crystal & space group & functional & result \\
\hline
TiKHF$_6$ & P1 & DFT (r2SCAN) & 2p-projected electron count per F site in the occupied bands 5.6; occupied F 2p band center relative to the valence band maximum -1.48 eV \\
OsLi$_4$O$_5$ & I4/m & DFT (r2SCAN) & 5d-projected electron count per Os site in the occupied bands 5.1; occupied Os 5d band center relative to the valence band maximum -5.37 eV; 2p-projected electron count per O site in the occupied bands 5.1; occupied O 2p band center relative to the valence band maximum -3.55 eV \\
Ca$_4$SbAsI$_2$ & P2/m & r²SCAN+rVV10 & 5s-projected electron count per Sb site in the occupied bands 1.7; occupied Sb 5s band center relative to the valence band maximum -8.03 eV; 5p-projected electron count per Sb site in the occupied bands 5.0; occupied Sb 5p band center relative to the valence band maximum -0.98 eV; 4s-projected electron count per As site in the occupied bands 1.8; occupied As 4s band center relative to the valence band maximum -9.41 eV \\
ordered Hf$_{0.5}$Zr$_{0.5}$As & P6$_3$mc & DFT (r2SCAN) & 5d-projected electron count per Hf site in the occupied bands 3.1; 4d-projected electron count per Zr site in the occupied bands 3.1; barycentre of the filled part of the Zr 4d band referenced to the Fermi energy -3.11 eV; 4s-projected electron count per As site in the occupied bands 1.5; barycentre of the filled part of the As 4s band referenced to the Fermi energy -11.95 eV; 4p-projected electron count per As site in the occupied bands 3.8 \\
FeSO$_4$F & P$\bar{1}$ & r²SCAN+U & 3d-projected electron count per Fe site in the occupied bands 5.6; occupied Fe 3d band center relative to the valence band maximum -5.87 eV; 3p-projected electron count per S site in the occupied bands 1.2; occupied S 3p band center relative to the valence band maximum -6.24 eV; 2p-projected electron count per O site in the occupied bands 4.9; occupied O 2p band center relative to the valence band maximum -2.99 eV \\
CuIrRhMg$_3$Y$_3$ & P$\bar{6}$ & DFT (r2SCAN) & 4d-projected electron count per Y site in the occupied bands 2.2; barycentre of the filled part of the Y 4d band referenced to the Fermi energy -2.23 eV; 4d-projected electron count per Rh site in the occupied bands 8.6; barycentre of the filled part of the Rh 4d band referenced to the Fermi energy -2.26 eV; 5d-projected electron count per Ir site in the occupied bands 8.3; barycentre of the filled part of the Ir 5d band referenced to the Fermi energy -2.50 eV \\
Hg$_3$Rb$_4$F$_{10}$ & I4/mmm & DFT (r2SCAN) & 4p-projected electron count per Rb site in the occupied bands 6.0; occupied Rb 4p band center relative to the valence band maximum -9.09 eV; 5d-projected electron count per Hg site in the occupied bands 9.9; occupied Hg 5d band center relative to the valence band maximum -4.44 eV; 2p-projected electron count per F site in the occupied bands 5.8; occupied F 2p band center relative to the valence band maximum -2.81 eV \\
BiCa$_2$Rb$_3$O$_6$ & C2/m & DFT (r2SCAN) & 2p-projected electron count per O site in the occupied bands 5.2; occupied O 2p band center relative to the valence band maximum -0.99 eV \\
GaZnMg$_2$ & P4/mmm & DFT (r2SCAN) & 3d-projected electron count per Zn site in the occupied bands 10; barycentre of the filled part of the Zn 3d band referenced to the Fermi energy -7.69 eV; 4s-projected electron count per Ga site in the occupied bands 1.7; barycentre of the filled part of the Ga 4s band referenced to the Fermi energy -6.12 eV; 4p-projected electron count per Ga site in the occupied bands 3.1; barycentre of the filled part of the Ga 4p band referenced to the Fermi energy -3.05 eV \\
Rb3Bi3US8 & R-3m & r²SCAN+rVV10 & 5f-projected electron count per U site in the occupied bands 2.9; occupied U 5f band center relative to the valence band maximum -0.71 eV; 3p-projected electron count per S site in the occupied bands 4.8; occupied S 3p band center relative to the valence band maximum -2.75 eV \\
Cr$_3$Y$_2$O$_{12}$ & P$\bar{1}$ & DFT (r2SCAN) & 4d-projected electron count per Y site in the occupied bands 1.0; occupied Y 4d band center relative to the valence band maximum -3.24 eV; 3d-projected electron count per Cr site in the occupied bands 3.9; occupied Cr 3d band center relative to the valence band maximum -3.96 eV; 2p-projected electron count per O site in the occupied bands 4.7; occupied O 2p band center relative to the valence band maximum -2.38 eV \\
In$_2$Pd$_2$Ca & P4/nmm & DFT (r2SCAN) & 4d-projected electron count per Pd site in the occupied bands 9.4; barycentre of the filled part of the Pd 4d band referenced to the Fermi energy -3.13 eV; 5s-projected electron count per In site in the occupied bands 1.3; barycentre of the filled part of the In 5s band referenced to the Fermi energy -5.76 eV; 5p-projected electron count per In site in the occupied bands 2.2; barycentre of the filled part of the In 5p band referenced to the Fermi energy -2.57 eV \\
ScGdO$_3$ & P6$_3$/mmc & DFT (r2SCAN) & 5d-projected electron count per Gd site in the occupied bands 1.2; occupied Gd 5d band center relative to the valence band maximum -2.47 eV; 4f-projected electron count per Gd site in the occupied bands 7.1; occupied Gd 4f band center relative to the valence band maximum -2.05 eV; 3d-projected electron count per Sc site in the occupied bands 1.2; occupied Sc 3d band center relative to the valence band maximum -2.65 eV \\
Ba3Cu2O4F2 & I4/mmm & r²SCAN+U & 2p-projected electron count per F site in the occupied bands 5.8; occupied F 2p band center relative to the valence band maximum -4.36 eV \\
Pd3SnTe & Pmmn & r²SCAN+rVV10 & 4d-projected electron count per Pd site in the occupied bands 9.3; barycentre of the filled part of the Pd 4d band referenced to the Fermi energy -3.04 eV; 5s-projected electron count per Sn site in the occupied bands 1.4; barycentre of the filled part of the Sn 5s band referenced to the Fermi energy -7.74 eV; 5p-projected electron count per Sn site in the occupied bands 2.5; barycentre of the filled part of the Sn 5p band referenced to the Fermi energy -3.82 eV \\
Tb3ReO7 & Amm2 & DFT (r2SCAN) & 5d-projected electron count per Tb site in the occupied bands 1.2; occupied Tb 5d band center relative to the valence band maximum -4.66 eV; 5d-projected electron count per Re site in the occupied bands 4.3; occupied Re 5d band center relative to the valence band maximum -4.98 eV; 2p-projected electron count per O site in the occupied bands 4.9; occupied O 2p band center relative to the valence band maximum -4.33 eV \\
InTl$_5$O$_4$ & C2/m & r²SCAN+rVV10 & 6s-projected electron count per Tl site in the occupied bands 1.6; occupied Tl 6s band center relative to the valence band maximum -4.19 eV; 6p-projected electron count per Tl site in the occupied bands 0.9; occupied Tl 6p band center relative to the valence band maximum -3.26 eV; 5s-projected electron count per In site in the occupied bands 0.6; occupied In 5s band center relative to the valence band maximum -5.00 eV \\
AlIn$_2$Pt$_2$PdTi$_3$ & Amm2 & DFT (r2SCAN) & 3d-projected electron count per Ti site in the occupied bands 2.8; barycentre of the filled part of the Ti 3d band referenced to the Fermi energy -2.05 eV; 4d-projected electron count per Pd site in the occupied bands 9.3; barycentre of the filled part of the Pd 4d band referenced to the Fermi energy -4.13 eV; 5d-projected electron count per Pt site in the occupied bands 8.9; barycentre of the filled part of the Pt 5d band referenced to the Fermi energy -4.07 eV \\
PdFeLa$_2$Si$_4$ & Amm2 & DFT (r2SCAN) & 4d-projected electron count per Pd site in the occupied bands 9.2; barycentre of the filled part of the Pd 4d band referenced to the Fermi energy -3.96 eV; 3p-projected electron count per Si site in the occupied bands 2.9; barycentre of the filled part of the Si 3p band referenced to the Fermi energy -3.41 eV \\
GaPtCr & Cm & DFT (r2SCAN) & 4p-projected electron count per Ga site in the occupied bands 2.3; barycentre of the filled part of the Ga 4p band referenced to the Fermi energy -4.24 eV \\
MnBPO$_6$H$_2$ & P3$_1$21 & r²SCAN+U & 3p-projected electron count per P site in the occupied bands 1.1; occupied P 3p band center relative to the valence band maximum -6.43 eV; 2p-projected electron count per O site in the occupied bands 5.0; occupied O 2p band center relative to the valence band maximum -4.26 eV \\
Pd$_4$Hf$_3$Sb$_4$ & Pm & DFT (r2SCAN) & 5d-projected electron count per Hf site in the occupied bands 3.1; barycentre of the filled part of the Hf 5d band referenced to the Fermi energy -2.83 eV; 4d-projected electron count per Pd site in the occupied bands 9.3; barycentre of the filled part of the Pd 4d band referenced to the Fermi energy -3.75 eV; 5s-projected electron count per Sb site in the occupied bands 1.5; barycentre of the filled part of the Sb 5s band referenced to the Fermi energy -10.37 eV \\
Mn(SO4)2 & C2/m & r²SCAN+U+rVV10 & 3d-projected electron count per Mn site in the occupied bands 4.8; occupied Mn 3d band center relative to the valence band maximum -3.93 eV; 3p-projected electron count per S site in the occupied bands 1.2; occupied S 3p band center relative to the valence band maximum -5.97 eV; 2p-projected electron count per O site in the occupied bands 4.8; occupied O 2p band center relative to the valence band maximum -2.86 eV \\
La3Zn4Si4 & Immm & DFT (r2SCAN) & 5d-projected electron count per La site in the occupied bands 2.5; barycentre of the filled part of the La 5d band referenced to the Fermi energy -2.34 eV; 4f-projected electron count per La site in the occupied bands 0.2; barycentre of the filled part of the La 4f band referenced to the Fermi energy -1.94 eV; 3d-projected electron count per Zn site in the occupied bands 9.9; barycentre of the filled part of the Zn 3d band referenced to the Fermi energy -7.80 eV \\